crystal; case; method; remark; Be 1s core-level shift with respect to Be_Ga in the -1 charge state [eV]
As1 Ga1; substitutional Se on the As site neighboring substitutional Be on the Ga site, charge 0, atom: Be with 3 As at 2.28 Å and 1 Se at 2.39 Å, part of the defect; HSE06 ΔSCF on r2SCAN geometries; "such values missed their lab check, which had only other elements; one k-point can split like atoms by about 0.3 eV"; 0.71